Computed values

compound; symmetry; theory; remark; formation energy per atom [eV per atom]
ThSeF2; Pmmn, no. 59; GGA-PBEsol; -; -3.23
BaSiN2; I-42d, no. 122; SOGGA; -; -1.23
MoTi3Si2; Cmmm, no. 65; r2SCAN+SOC; doubtful: it includes the strain energy of another functional's geometry; -0.58
Ta5ZrCN2; P3m1; WC; doubtful: it includes the strain energy of another functional's geometry; -0.94